First-principles data

Calculations on a neutral silicon monovacancy (V_Si) (5-fold site) in ZnSiO3 (space group Cm) (supercell of 30 atoms) with PBEsol yield a net spin moment of the cell of 4 μB and a largest spin moment on one atom of 0.505 μB.